DFT results

Task: estimate the HSE06 result for a Ti interstitial in β-SiC (charge +4) (remark: from a small supercell, whose images affect the defect strongly).
Answer: Ti–C interatomic distance (4 closest C neighbours) 1.91 angstrom, k_stretch(Ti–C) for the 4 nearest C atoms 18.3 eV/Å², Ti–Si interatomic distance (6 closest Si neighbours) 2.41 angstrom and k_stretch(Ti–Si) for the 6 nearest Si atoms 11.9 eV/Å²

Task: estimate the HSE06 on r²SCAN geometries result for a Zn atom (bonded to 4 O; 2.97 Å from the defect) at an O vacancy (charge +2; the missing O was bonded to 1 Ga and 2 Zn; nearest metals Zn at 2.3 Å, Zn at 3.0 Å, Ga at 3.4 Å, Zn at 3.5 Å and Ga at 3.6 Å) in amorphous InGaZnO4 (remark: such values missed their lab check; a learned potential made the glass; includes a lasting rearrangement of the glass).
Answer: ⁶⁷Zn NQCC (C_Q) 33.7 MHz

Q: What does LAK on r²SCAN geometries give for an O atom (bonded to 1 In and 3 Ga; 3.74 Å from the defect) at interstitial H (charge +1; as a hydroxyl; nearest metals Ga at 2.3 Å, Ga at 2.5 Å, Ga at 2.5 Å, In at 2.6 Å and Zn at 3.0 Å) in amorphous In-Ga-Zn-O (In:Ga:Zn = 2:2:1) (remark: such values missed their lab check; a learned potential made the glass)?
A: The ¹⁷O quadrupole coupling C_Q (eQV_zz/h) is 2.80 MHz.

Task: estimate the LAK result for orthorhombic SrHg2 (Imma, #74) (r2SCAN structure, axes a < b < c).
Answer: G/A (ballistic) across (111) 0.416 ×10¹⁵ S/m²

Q: What does r²SCAN + Landauer transport give for B at the Σ5 (001) twist grain boundary in bcc Mo (interstitial, 2.01 solute atoms per nm²) (remark: this method missed its lab check on pure metals' clean boundaries; may not be converged)?
A: The ΔRA relative to the clean boundary is 0.18 fΩ m², the specific resistance (resistance × area) is 1.30 fΩ m², the mean electron reflection probability is 61.6 % and the ballistic Landauer conductance per unit area is 0.4746 ×10¹⁵ S/m².

Q: What does HSE06 on r²SCAN geometries give for an O atom (bonded to 4 In; 2.95 Å from the defect) at an O vacancy holding one H (charge +1; as H on metal; the missing O was bonded to 4 In and 1 Zn; nearest metals Zn at 1.9 Å, In at 2.4 Å, In at 2.6 Å, In at 2.8 Å and In at 2.8 Å) in amorphous In-Zn mixed oxide with a molar In-to-Zn ratio of 5:1 (remark: such values missed their lab check; a learned potential made the glass)?
A: The ¹⁷O quadrupole coupling C_Q (eQV_zz/h) is -1.79 MHz.

Task: estimate the rev-vdW-DF2 result for the reaction TiNBr* + H* → TiN* + HBr* on N/Ti-terminated TiN(100) (remark: this method missed its lab check; freeing the products takes more than this barrier; only an estimate, as no saddle converged; a reactant or product has no intact minimum).
Answer: activation barrier with respect to the separately adsorbed reactants 2.03 eV

Task: estimate the PBEsol on r²SCAN geometries result for Bi substituting for Ti at the I2 intrinsic stacking fault on (0001) in hexagonal Ti (P63/mmc, #194) (remark: not checked against measurements).
Answer: ΔE_seg (site adjacent to the fault plane, nearest position, negative = segregation favored) -0.496 eV

Q: What does r2SCAN give for ZnO (P63mc) with Ti on 2.08% of the Zn sites (8.8×10²⁰ cm⁻³) (periodic array of neutral dopants, at the undoped r2SCAN lattice, no spin-orbit coupling) (remark: not checked against measurements)?
A: The folding-corrected band slope dE/dk at the Fermi surface relative to the undoped band's is 0.97, the retained spectral weight (unfolded band, Fermi surface) is 95 %, the Ti-derived fraction of the band at the Fermi level EF is 2.4 % and the projected weight of the undoped band on the atom to be replaced, at the Fermi surface is 0.9 %.

Q: What does transition-state theory on ωB97M-V//r²SCAN+rVV10 give for the reaction Ru(tmm)(CO)3 → Ru(tmm)(CO)2* + CO (Ru(tmm)(CO)3 = tricarbonyl(trimethylenemethane)ruthenium) at a full inhibitor layer of CF3COOH (bound by CF3COOH + OH* → C2O2F3* + H2O; 3.4 per nm²) on a-SiO2 slab with 4.1 surface OH per nm² (1.45 nm² cell, gas at 10 Pa) (remark: not checked against measurements; an unconfirmed saddle; one patch of a glass that a learned potential made; the separated products may be too high; the slab has a lower form; with estimated vibrations)?
A: The log10 of the site-normalised net rate (s⁻¹) at 150 °C, parallel reactions not considered is -18.5, the log10 of the site-normalised net rate (s⁻¹) at 250 °C, parallel reactions not considered is -15.3 and the log10 of the site-normalised net rate (s⁻¹) at 350 °C, parallel reactions not considered is -13.1.

Q: What does HSE06 give for an O vacancy with one H inside, in amorphous InGaO (cation ratio In:Ga = 3:1) (remark: a learned potential made the glass; not checked against measurements; leaves out levels buried in the valence band; some of its traps are shallow in r2SCAN, and may ionise in a larger cell)?
A: The σ(occupied KS defect level) over sites, q = -1 is 0.38 eV.

Q: What does rev-vdW-DF2 give for CH3N_ads on nickel (111)?
A: The net Bader charge of the adsorbate is -0.52 e, the work function change upon adsorption at one adsorbate per 0.85 nm² is -0.58 eV and the upper end of the adsorbate's harmonic vibrational spectrum is 2991 cm^-1.

Q: What does r²SCAN+rVV10//rev-vdW-DF2 give for the SiCl adlayer on the Si-terminated C49-TiSi2(021) surface (a < c < b) (1.36 nm² cell) (remark: not checked against measurements)?
A: The average formation energy ΔE_form per adsorbed species at 0.7 adsorbates/nm², with gaseous SiH4, HCl and H2 as references is -1.58 eV, the average formation energy ΔE_form per adsorbed species at 3.7 adsorbates/nm², with gaseous SiH4, HCl and H2 as references is -1.38 eV, the average formation energy ΔE_form per adsorbed species at 7.4 adsorbates/nm², with gaseous SiH4, HCl and H2 as references is -1.30 eV, the average formation energy ΔE_form per adsorbed species at 8.8 adsorbates/nm², with gaseous SiH4, HCl and H2 as references is -1.12 eV and the average formation energy ΔE_form per adsorbed species at 11.1 adsorbates/nm², with gaseous SiH4, HCl and H2 as references is -0.90 eV.

Task: estimate the RPBE result for P at the coincidence interface of Cu(111) with Ta-terminated trigonal Ta2N(0001) (one solute atom per 0.72 nm², matched at 13:9 surface cells, rotated by 13.9°, Ta2N strained by -1.2% and -1.2%) (remark: not checked against measurements; an idealized interface, with no sites tried inside the Ta2N).
Answer: impurity segregation energy from substitutional solution in bulk copper, energetically most favourable site (negative if bound) -0.87 eV

Task: estimate the r²SCAN-D4//ωB97X-D3(BJ) result for the vapor-phase ligand metathesis of IrF6 with SiCl4 giving IrClF5 and SiCl3F (remark: not checked against measurements; strong spin-orbit coupling is left out).
Answer: molar reaction enthalpy ΔrH at T = 298 K -86.9 kJ mol⁻¹

Q: What does r²SCAN-D4//ωB97X-D3(BJ) give for the reaction YCl3(NH3)(g) + e⁻ → YCl2(NH3)(g) + Cl⁻(g) (remark: not checked against measurements)?
A: The thermochemical threshold at 0 K is 2.07 eV.

Task: estimate the HSE06 on r²SCAN geometries result for a Zn atom (bonded to 5 O; 3.69 Å from the defect) at an O vacancy (charge 0; the missing O was bonded to 4 In; nearest metals In at 2.2 Å, In at 2.2 Å, In at 2.4 Å, In at 2.4 Å and In at 3.1 Å) in amorphous In-Ga-Zn-O (In:Ga:Zn = 4:2:3) (remark: such values missed their lab check; a learned potential made the glass).
Answer: ⁶⁷Zn NQCC (C_Q) 18.5 MHz

Q: What does optB88-vdW//rev-vdW-DF2 give for SiHCl3_ads on rhodium (211) (remark: the same calculation in rev-vdW-DF2 missed its lab check on binding energies; some starts fell apart, so it may be short-lived)?
A: The ΔG_ads (harmonic approximation, 200 °C, 10 Pa) is 0.23 eV, the ΔG_ads (harmonic approximation, 300 °C, 10 Pa) is 0.47 eV and the ΔG_ads (harmonic approximation, 400 °C, 10 Pa) is 0.71 eV.

Task: estimate the r2SCAN result for glide on (111) with slip vector 1/6[-1-12] in cubic NbC (Fm-3m, #225).
Answer: slip vector magnitude 1.830 angstrom

Task: estimate the RPBE//rev-vdW-DF2 result for the reaction Ir(Me-amd)(CO)2* → Ir(Me-amd)(CO)* + CO* on Si-terminated IrSi(011) (axes b < a < c) (Me-amd: N,N'-dimethylacetamidinate).
Answer: reaction barrier measured from the adsorbed reactant 0.47 eV and transition-state level on the energy profile, with the gas-phase reactant as zero -0.95 eV

Task: estimate the RPBE//rev-vdW-DF2 result for the reaction 1/2 Co2(CO)8(g) + 6 SiH2Cl2(g) → CoSi2(s) + 4 SiHCl3(g) + 4 CO(g) + 4 H2(g) (remark: this method missed its lab check, putting depositions too far uphill).
Answer: ΔEel for the reaction 1.38 eV, ΔG at 200 °C with each gas at 1 bar -2.08 eV, ΔG at 300 °C with each gas at 1 bar -2.71 eV and ΔG at 400 °C with each gas at 1 bar -3.36 eV

Q: What does r²SCAN + T-matrix and Boltzmann transport give for Be at the Ga position in zinc-blende GaAs (charge -1, no free-carrier scattering) (remark: this method missed its lab check on dopants that give free carriers; the defect's scattering is probably a little low)?
A: The threshold defect concentration (10% decrease in lattice thermal conductivity κ_lat, 300 K) is 3.2e+19 cm^-3 and the threshold defect concentration (50% decrease in lattice thermal conductivity κ_lat, 300 K) is 5.6e+20 cm^-3.

Q: What does ωB97M-V//ωB97X-D3(BJ) give for the gas-phase dissociation GeMe2(NH2)2⁺ → GeMe2(NH2) + NH2⁺ (remark: not checked against measurements)?
A: The ΔE_diss(0 K) is 6.60 eV.

Task: estimate the r²SCAN+rVV10 result for atomic O adsorbed on bare bixbyite Y2O3(111) (coverage 0.52 per nm²).
Answer: adsorption-induced deformation energy of the surface 0.79 eV, interaction energy (E_int) of the distorted fragments, adsorbate and surface -3.77 eV, dispersion component of the adsorption energy from the nonlocal correlation functional -0.10 eV, ΔE_ZPE on adsorption 0.07 eV and highest normal-mode wavenumber of the adsorbate in the harmonic approximation 852 cm^-1